First-principles data

Li2SnMoO6 (space group R-3) (-4.5% biaxial strain in the (0001) plane) was studied in DFT (LDA), where its strain perpendicular to the (0001) plane equals 3.884 %.
Within rVV10, Ge2SbScTe5 (space group #156) (under biaxial strain of +3.6% in the (0001) plane) is found to have a strain perpendicular to the (0001) plane of -2.923 %.
Within PBE+D3(BJ), TiSnS4 (space group #164) (under biaxial strain of -1.6% in the (0001) plane) is found to have a strain perpendicular to the (0001) plane of 0.987 %.
WPb2 (space group #180) (under biaxial strain of +2% in the (0001) plane) was studied in DFT-PBEsol, where its strain perpendicular to the (0001) plane equals -1.591 %.
CrNiAs (space group #189) (under biaxial strain of -1.2% in the (0001) plane) was studied in DFT-PBE, where its strain perpendicular to the (0001) plane equals 1.217 %.
Within DFT-PBE, WMoN2 (space group P3m1) (-2% biaxial strain in the (0001) plane) is found to have a strain perpendicular to the (0001) plane of 1.133 %.
Within PBE+D3(BJ), ε-InSe (space group P-6m2) (+2% biaxial strain in the (0001) plane) is found to have a strain perpendicular to the (0001) plane of -1.692 %.
Within DFT-PBE, CuPt-ordered GaP0.5As0.5 (space group #160) (under biaxial strain of +1.5% in the (0001) plane) is found to have a strain perpendicular to the (0001) plane of -0.610 %.